Calculations on the Se(Te) defect (site 1 of 2) in Te in P4/mmm (x_Se = 12.5%) with PBE+D3(BJ) yield a D(E) averaged from about 0.4 eV below to about 0.4 eV above E_F of 0.559 states/eV per atom.
With rVV10, we obtain for a sheet of In2SeS in P6_3mc (1 ML) a cleaving energy of 0.31 J/m².
When TiO2 (phase not stated) is measured, the formation enthalpy is -944.7 kJ/mol (298 K). With WC, we obtain for TiO2 in P6_222 a formation energy from the elements of -3.09 eV atom⁻¹.
Calculations on a (11-20) film of CdZnO2 (about 8 Å thick (on the ordered crystal's own axes), with Sn for the outermost Cd) with HSE06@PBE yield a VBM depth below vacuum of 6.16 eV.
Calculations on a (010)-oriented TaVO5 surface in P2_1/m (film thickness 3.7 Å) with DFT-HSE06 yield a calculated energy gap of 3.28 eV.
With DFT-r2SCAN, we obtain for a (010)-oriented VW3 surface in Cmmm (film thickness 6.7 Å) a D(E) averaged from about 0.2 eV below to about 0.2 eV above E_F of 0.932 states/eV per atom.
Calculations on a sheet of SnGeBi4Se8 in Cm (1 ML) with PBE+D3(BJ) yield an avg. NN distance r_NN of 2.825 Å, a thickness d from the bottommost to the topmost atom of 10.67 Å, a length of lattice vector a of 4.100 Å and a b lattice parameter of 7.089 Å.
Calculations on a (110)-oriented BeZnO2 surface in I-42d (film thickness 7.5 Å) with HSE06@PBE yield a calculated minimum vertical band gap of 4.712 eV.
With PET-OMat-S (machine-learned potential), we obtain for a sheet of Bi2SbGaTe6 in Cm (1 ML) (remark: doubtful: it includes the strain energy of another functional's geometry) a formation energy from the elements of -0.17 eV atom⁻¹.
With DFT-PBE, we obtain for a (100)-oriented anti-rutile Ti2N surface (film thickness 7.4 Å) an avg. NN distance r_NN of 2.044 Å, a z_max − z_min of the slab's atomic positions of 6.349 Å and a smallest interatomic separation of 1.975 Å.
With DFT-PBEsol, we obtain for Ba3N in P6_3/mcm a D(E) averaged from about 0.4 eV below to about 0.4 eV above E_F of 0.866 states/eV per atom.
Calculations on the neutral Vac(Si) defect (next to 1 C) in Si3C in R-3m (cell size N_atoms = 32) with GFN1-xTB (tight binding) yield a D(E) averaged from about 0.4 eV below to about 0.4 eV above E_F of 0.224 states/eV per atom.
Calculations on the neutral Vac(S) defect in Al3S4 in Fd-3m (56-atom supercell, Al-rich conditions) with PET-MAD-S 1.6 (machine-learned potential) yield an E_form of -0.93 eV.
With DFT-PBEsol, we obtain for a (100)-oriented Sr2HfRuO6 surface in I4/m (film thickness 5.6 Å) a maximum local spin moment of 0.858 μB.
Calculations on Hg2ZnTe3 in C2 with DFT-PBE yield a length of lattice vector a of 7.533 Å, a b lattice parameter of 4.873 Å and a c lattice constant of 10.33 Å.
With DFT-PBEsol, we obtain for a (110)-oriented LaAg2 surface in Imma (film thickness 4.0 Å) an avg. NN distance r_NN of 2.860 Å, a z_max − z_min of the slab's atomic positions of 3.035 Å and a smallest interatomic separation of 2.837 Å.
Calculations on a (100)-oriented α-PbO2-type GeO2 surface in Pbcn (film thickness 6.5 Å) with MACE-MPA-0 (machine-learned potential) yield a specific surface energy of 1.43 J/m².
With DFT-PBE, we obtain for the (110) surface of PtGa in P213 (10.4 Å film) a D(E) averaged from about 0.2 eV below to about 0.2 eV above E_F of 0.367 states/eV per atom.
Calculations on the (110) surface of SnSeS in Imma (5.3 Å film) with DFT (LDA) yield a VBM depth below vacuum of 5.74 eV.
With DFT-PBEsol, we obtain for the Cd(In) defect (site 3 of 3) in InAlN2 in P3m1 (x_Cd = 11.1%) (remark: doubtful) a M_tot per cell of 0.247 μB and a maximum local spin moment of 0.033 μB.
With DFT-r2SCAN, we obtain for a (110)-oriented YSc2N3 surface in I4/mmm (film thickness 6.9 Å) a VBM depth below vacuum of 3.27 eV.
With PET-OMAD-S (machine-learned potential), we obtain for a neutral Ru vacancy in TaRu3 in Pm-3m (32-atom cell, Ru-rich) an E_form of 2.37 eV.
Calculations on a (110)-oriented inverse Heusler Fe2NiSi surface (film thickness 5.9 Å) with DFT-PBEsol yield a calculated energy gap of 0.00 eV.
Calculations on the Ta(Hf) defect (3-fold site) in Hf8C5 in R-3m (x_Ta = 3.12%) with DFT-PBEsol yield a length of lattice vector a of 6.496 Å, a c lattice constant of 15.85 Å, a ⟨d⟩ from the doped site to its 3 NNs of 2.171 Å and a change in cell volume per atom of -0.441 %.